Computed values

Calculations on beta-Cu2HgI4 (I-42m) with GFN1-xTB (tight binding) yield a highest zone-centre vibration of the computed cell of 181.3 cm⁻¹. Calculations on NbIrCo (No. 194) (at a pressure of 4 GPa) with PBEsol yield a volume of 13 Å³ per atom.